Computed values

gas-phase dissociative ionization e⁻ + ZrCl2(OMe)2 → ZrCl(OMe)2 + Cl⁺ + 2 e⁻ | B2GP-PLYP-D3(BJ)//ωB97X-D3(BJ) (remark: not checked against measurements) | thermochemical threshold E<sub>th</sub>(0 K): 18.01 eV
the gas-phase dissociative ionization e⁻ + GaMe(OMe) → GaMe + OCH3⁺ (rearranged) + 2 e⁻ | r2SCAN-D4//ωB97X-D3(BJ) (remark: not checked against measurements) | thermochemical threshold E<sub>th</sub>(0 K): 9.80 eV
gas-phase dissociative ionization e⁻ + SiMe3(NMe2) → SiMe3 + NMe2⁺ + 2 e⁻ | PBE0-D3(BJ)//ωB97X-D3(BJ) (remark: not checked against measurements; a ground state's spin is unsure; the ion is taken intact, though it has a lower isomer) | thermochemical threshold E<sub>th</sub>(0 K): 12.52 eV
the gas-phase dissociative ionization e⁻ + Hf(NMe2)2(OiPr) → Hf(NMe2)(OiPr) + NMe2⁺ + 2 e⁻ | r2SCAN-D4//ωB97X-D3(BJ) (remark: not checked against measurements; a ground state's spin is unsure; the ion is taken intact, though it has a lower isomer) | thermochemical threshold E<sub>th</sub>(0 K): 12.57 eV
the gas-phase dissociative electron attachment e⁻ + ZrEt → Zr + C2H5⁻ | ωB97M-V//ωB97X-D3(BJ) (remark: not checked against measurements; a ground state's spin is unsure; an atom's spin-orbit lowering may be too small) | thermochemical threshold E<sub>th</sub>(0 K): 2.58 eV
gas-phase dissociative ionization e⁻ + AlMe(Me-amd) → AlMe⁺ + Me-amd + 2 e⁻, Me-amd: N,N'-dimethylacetamidinato | r2SCAN-D4//ωB97X-D3(BJ) (remark: not checked against measurements) | thermochemical threshold E<sub>th</sub>(0 K): 11.09 eV
gas-phase dissociative ionization e⁻ + Ga(allyl)2 → Ga(allyl) + allyl⁺ + 2 e⁻ | PBE0-D3(BJ)//ωB97X-D3(BJ) (remark: not checked against measurements) | thermochemical threshold E<sub>th</sub>(0 K): 8.78 eV
CF<sub>3</sub>⁻ + Si(CF<sub>3</sub>)<sub>3</sub> fragmentation channel in DEA to gaseous Si(CF<sub>3</sub>)<sub>4</sub> | B2GP-PLYP-D3(BJ)//ωB97X-D3(BJ) (remark: not checked against measurements) | thermochemical threshold E<sub>th</sub>(0 K): 1.80 eV
gas-phase Pt(PF<sub>3</sub>)<sub>2</sub>⁺ production via e⁻ + Pt(PF<sub>3</sub>)<sub>3</sub> → Pt(PF<sub>3</sub>)<sub>2</sub>⁺ + PF<sub>3</sub> + 2e⁻ | ωB97M-V//ωB97X-D3(BJ) (remark: not checked against measurements) | thermochemical threshold E<sub>th</sub>(0 K): 9.75 eV
the gas-phase dissociative electron attachment e⁻ + MoH2F → MoH2 + F⁻ | r2SCAN-D4//ωB97X-D3(BJ) (remark: not checked against measurements) | thermochemical threshold E<sub>th</sub>(0 K): 1.96 eV
the gas-phase dissociative electron attachment e⁻ + Mg(SMe)2 → Mg(SMe) + SMe⁻ | r2SCAN-D4//ωB97X-D3(BJ) (remark: not checked against measurements) | thermochemical threshold E<sub>th</sub>(0 K): 1.34 eV
loss of O⁻ from CF<sub>3</sub>NO on gas-phase electron attachment to leave neutral CF<sub>3</sub>N, parent molecule: trifluoronitrosomethane | ωB97M-V//ωB97X-D3(BJ) (remark: not checked against measurements) | thermochemical threshold E<sub>th</sub>(0 K): 3.58 eV
electron-impact fragmentation of CHF<sub>3</sub> gas into the cation CHF<sub>2</sub>⁺ and the atomic anion F⁻ | CCSD(T)//ωB97X-D3(BJ) (remark: not checked against measurements) | thermochemical threshold E<sub>th</sub>(0 K): 10.76 eV
gas-phase ion-pair formation e⁻ + Me2SO2 → CH3SO2CH2⁺ (rearranged) + H⁻ + e⁻, parent molecule: dimethyl sulfone | ωB97M-V//ωB97X-D3(BJ) (remark: not checked against measurements) | thermochemical threshold E<sub>th</sub>(0 K): 11.16 eV
gas-phase dissociative electron attachment e⁻ + AlMe(SiH3) → AlMe + SiH3⁻ | r2SCAN-D4//ωB97X-D3(BJ) (remark: not checked against measurements) | thermochemical threshold E<sub>th</sub>(0 K): 0.36 eV
the gas-phase dissociative ionization e⁻ + TeO2(OH) → TeO2⁺ + OH + 2 e⁻ | ωB97M-V//ωB97X-D3(BJ) (remark: not checked against measurements) | thermochemical threshold E<sub>th</sub>(0 K): 12.37 eV